Computed values

| compound | case | theory | remark | site-averaged interlayer electrostatic potential difference φ_upper − φ_lower [mV] |
|---|---|---|---|---|
| a bilayer of BiTeBr (Br-Bi-Te from the bottom) on BiTeBr (Te-Bi-Br from the bottom) in AbC AcB stacking | sites lettered from the bottom, anions in capitals | HSE06 on r²SCAN+rVV10 geometries | not checked against measurements | -16.8 |
| parallel-stacked bilayer GaS in the AbbA BccB configuration | vertical pressure Pz = 2 GPa, site labels in bottom-up order, uppercase anions | rev-vdW-DF2 with spin-orbit coupling | not checked against measurements | -28.8 |
| parallel-stacked bilayer MoSi2N4 (AbBcBbA BcCaCcB) | vertical pressure Pz = 8 GPa, site labels in bottom-up order, uppercase anions | HSE06 on r²SCAN+rVV10 geometries | not checked against measurements | 321.6 |